DFT results

According to r²SCAN+rVV10, Ge5OSe4 (P21/c) has a volume per atom of 22.4 Å3/atom.

At the r²SCAN+U level, KSr2Ti2OsO9 (P21/m, No. 11) shows a ΔE_f of -2.83 eV per atom.

According to r2SCAN, LuMnAl (Imma, No. 74) has a ΔE_f of -0.39 eV per atom.

According to an optimally tuned hybrid (PBE-based), CaF2 (I41/amd, No. 141) has a computed E_g^dir − E_g (optimally tuned hybrid) of 0.10 eV, an optimally tuned α_SR of 46.6 % and a WF spread Ω for the orbital used to tune the hybrid of 0.63 Å².

According to r2SCAN, BaSnRuO5 (R3m, No. 160) has a volume per atom of 12.7 Å3/atom.

At the r²SCAN+U+rVV10 level, CoHfSnO6 (Pna21, No. 33) shows a ΔE_f of -2.16 eV per atom.

At the r²SCAN+rVV10 level, the (041) surface of Cu2GaAl3P2Se4 (C2) (remark: may be polar) shows a surface energy σ of 0.79 J m-2.

According to r2SCAN, NaGaH4 (I41/a, No. 88) (remark: the crystal is unstable) has a reaction energy for H2 evolution of 0.06 eV per molecule.